Computed values

Crystal & Space group & System & Method & Average volume per atom [Å³ per atom] \\
\hline
Cu3In & P-3m1 & at 6 GPa & PET-OMAD-S (machine-learned potential) & 13.6 \\